Simulation summary

r²SCAN predicts that orthorhombic Hf3Ru (Immm) has a density of 13.59 g/cm³, a mean distance to the nearest neighbour of 2.767 Å, a lattice constant a of 3.292 Å, a lattice constant b of 4.832 Å, a lattice constant c of 9.781 Å and a mean distance from the Hf site to its 8 nearest neighbours of 2.995 Å.